Simulation summary

r2SCAN predicts that Ca2Ni9O13 (Cm) (remark: the magnetic order is undecided) has a max. atomic moment of 1.62 μB, a magnetization of 0.10 T, an abs(P(EF)) of 95 % and a magnetic energy difference ΔE = E_other − EFM (lowest-energy other order) of -33 meV per magnetic atom.
r2SCAN+rVV10 gives OsTe₂Cl₁₂ (P1̄, No. 2) (remark: the magnetic order is undecided) a max. atomic moment of 1.14 μB, a magnetization of 0.00 T and a magnetic energy difference ΔE = E_other − EFM (lowest-energy other order) of 0.0 meV per magnetic atom.
r2SCAN predicts that HfFeZn2 (R3m) (remark: the magnetic order is undecided) has a max. atomic moment of 2.48 μB, a magnetization of 0.28 T, an abs(P(EF)) of 7 % and a magnetic energy difference ΔE = E_other − EFM (lowest-energy other order) of 0.0 meV per magnetic atom.
r2SCAN+U predicts that MnBa₂F₇ (P2₁/c, No. 14) (remark: the magnetic order is undecided) has a max. atomic moment of 3.28 μB, a magnetization of 0.31 T and a magnetic energy difference ΔE = E_other − EFM (lowest-energy other order) of 0.0 meV per magnetic atom.
r2SCAN+U predicts that Fe₂O₃ (P1, No. 1) has a max. atomic moment of 3.99 μB, a magnetization of 0.96 T and a magnetic energy difference ΔE = E_other − EFM (lowest-energy other order) of -175 meV per magnetic atom. Measurements on Fe2O3 (α, R-3c) find an ordered moment of 4.9 μB (for Fe, 4.2 K). Measurements on Fe2O3 (γ) find a saturation magnetisation of 0.478 T (298 K).
r2SCAN gives AlMn₂Ge (P4/mmm, No. 123) a max. atomic moment of 3.21 μB, a magnetization of 0.00 T, an abs(P(EF)) of 0.00 % and a magnetic energy difference ΔE = E_other − EFM (lowest-energy other order) of -88 meV per magnetic atom.
r2SCAN gives NbHf₂Co₂N₅ (P1, No. 1) a max. atomic moment of 1.92 μB and a magnetic energy difference ΔE = E_other − EFM (lowest-energy other order) of -49 meV per magnetic atom.
r2SCAN+rVV10 gives MoMn3AlAs4 (Ama2) a max. atomic moment of 3.75 μB, a magnetization of 0.70 T, an abs(P(EF)) of 12 % and a magnetic energy difference ΔE = E_other − EFM (lowest-energy other order) of 24 meV per magnetic atom.
r2SCAN gives Au₂CuO₄ (Cmmm, No. 65) a max. atomic moment of 0.57 μB, a magnetization of 0.00 T and a magnetic energy difference ΔE = E_other − EFM (lowest-energy other order) of -11.1 meV per magnetic atom.
r2SCAN+rVV10 gives Co₂BPSe₆ (Pmn2₁, No. 31) a max. atomic moment of 1.48 μB, a magnetization of 0.00 T, an abs(P(EF)) of 0.00 % and a magnetic energy difference ΔE = E_other − EFM (lowest-energy other order) of -29 meV per magnetic atom.
r2SCAN predicts that In2GaVO6 (P-6m2) (remark: the magnetic order is undecided) has a max. atomic moment of 1.47 μB, a magnetization of 0.20 T and a magnetic energy difference ΔE = E_other − EFM (lowest-energy other order) of 0.0 meV per magnetic atom.
r2SCAN predicts that TlCuF6 (Fm-3m) has a max. atomic moment of 1.19 μB, a magnetization of 0.00 T and a magnetic energy difference ΔE = E_other − EFM (lowest-energy other order) of -90 meV per magnetic atom.
r2SCAN gives VO₂H (Pna2₁, No. 33) a max. atomic moment of 1.54 μB and an abs(P(EF)) of 100 %.
r2SCAN gives Mn₃BaS₄ (R3̄m, No. 166) a max. atomic moment of 4.39 μB, a magnetization of 0.00 T and a magnetic energy difference ΔE = E_other − EFM (lowest-energy other order) of -62 meV per magnetic atom.
r2SCAN predicts that CoNbAs (Pnma, No. 62) has a max. atomic moment of 0.84 μB, a magnetization of 0.23 T, an abs(P(EF)) of 6 % and a magnetic energy difference ΔE = E_other − EFM (lowest-energy other order) of 23 meV per magnetic atom.
r2SCAN+rVV10 gives GaInMn₃As₄ (P2₁/m, No. 11) (remark: the magnetic order is undecided) a max. atomic moment of 3.67 μB, a magnetization of 0.72 T, an abs(P(EF)) of 8 % and a magnetic energy difference ΔE = E_other − EFM (lowest-energy other order) of 0.0 meV per magnetic atom.
r2SCAN predicts that ZnPdIrRuNiY (P3m1, No. 156) (remark: the magnetic order is undecided) has a max. atomic moment of 0.77 μB, a magnetization of 0.01 T, an abs(P(EF)) of 0.00 % and a magnetic energy difference ΔE = E_other − EFM (lowest-energy other order) of 0.0 meV per magnetic atom.
r2SCAN predicts that Co₂Mo₂Zr₃Si₂ (R3̄m, No. 166) (remark: the magnetic order is undecided) has a max. atomic moment of 0.44 μB, a magnetization of 0.00 T, an abs(P(EF)) of 0.00 % and a magnetic energy difference ΔE = E_other − EFM (lowest-energy other order) of -2 meV per magnetic atom.
r2SCAN+rVV10 gives ZnCuMnP₂ (Pm, No. 6) a max. atomic moment of 2.88 μB, a magnetization of 0.00 T, an abs(P(EF)) of 0.00 % and a magnetic energy difference ΔE = E_other − EFM (lowest-energy other order) of -33 meV per magnetic atom.
r2SCAN+rVV10 gives SnCoNiCuS₄ (P4/nmm, No. 129) a max. atomic moment of 1.92 μB, a magnetization of 0.00 T, an abs(P(EF)) of 0.00 % and a magnetic energy difference ΔE = E_other − EFM (lowest-energy other order) of -34 meV per magnetic atom.
r2SCAN gives Tc₂LaKO₆ (R32, No. 155) a max. atomic moment of 1.45 μB, a magnetization of 0.00 T and a magnetic energy difference ΔE = E_other − EFM (lowest-energy other order) of -364.8 meV per magnetic atom.
r2SCAN predicts that Co₄Cu₅Se₈ (P4̄m2, No. 115) has a max. atomic moment of 2.24 μB, a magnetization of 0.10 T, an abs(P(EF)) of 26 % and a magnetic energy difference ΔE = E_other − EFM (lowest-energy other order) of -138.6 meV per magnetic atom.
PBEsol predicts that Fe₂NbTi (Fm3̄m, No. 225) has a max. atomic moment of 0.67 μB, a magnetization of 0.19 T, an abs(P(EF)) of 61 % and a magnetic energy difference ΔE = E_other − EFM (lowest-energy other order) of 7 meV per magnetic atom.
r2SCAN gives FeCuC (C2/m) a max. atomic moment of 2.83 μB and an abs(P(EF)) of 40 %.
r2SCAN predicts that Yb₂LaN₃ (P6₃/mmc, No. 194) has a max. atomic moment of 0.85 μB, a magnetization of 0.00 T, an abs(P(EF)) of 0.00 % and a magnetic energy difference ΔE = E_other − EFM (lowest-energy other order) of -12 meV per magnetic atom.
r2SCAN gives MgSc₃Si (Cmcm, No. 63) a max. atomic moment of 0.46 μB, a magnetization of 0.18 T, an abs(P(EF)) of 5 % and a magnetic energy difference ΔE = E_other − EFM (lowest-energy other order) of 5 meV per magnetic atom.
r2SCAN gives CoMo₄W₃ (Im3̄m, No. 229) a max. atomic moment of 1.89 μB, a magnetization of 0.25 T, an abs(P(EF)) of 26 % and a magnetic energy difference ΔE = E_other − EFM (lowest-energy other order) of 35 meV per magnetic atom.
r2SCAN+U+rVV10 predicts that Zn₉CuO₁₀ (Cm, No. 8) has a max. atomic moment of 0.71 μB, a magnetization of 0.00 T and a magnetic energy difference ΔE = E_other − EFM (lowest-energy other order) of -1 meV per magnetic atom.
r2SCAN gives Cr₂CN (P6₃/mmc, No. 194) a max. atomic moment of 1.85 μB, a magnetization of 0.00 T, an abs(P(EF)) of 0.00 % and a magnetic energy difference ΔE = E_other − EFM (lowest-energy other order) of -148.9 meV per magnetic atom.
r2SCAN gives ScGa2N3 (P3m1) (remark: the magnetic order is undecided) a max. atomic moment of 0.24 μB, a magnetization of 0.01 T, an abs(P(EF)) of 51 % and a magnetic energy difference ΔE = E_other − EFM (lowest-energy other order) of 0.0 meV per magnetic atom.
r2SCAN predicts that PtRh₂Cr (P4/mmm, No. 123) has a max. atomic moment of 2.93 μB, a magnetization of 0.00 T, an abs(P(EF)) of 0.00 % and a magnetic energy difference ΔE = E_other − EFM (lowest-energy other order) of -34 meV per magnetic atom.
HSE06 predicts that NiFe2SiO6 (P-1) has a max. atomic moment of 3.94 μB, a magnetization of 0.22 T and a magnetic energy difference ΔE = E_other − EFM (lowest-energy other order) of -125 meV per magnetic atom.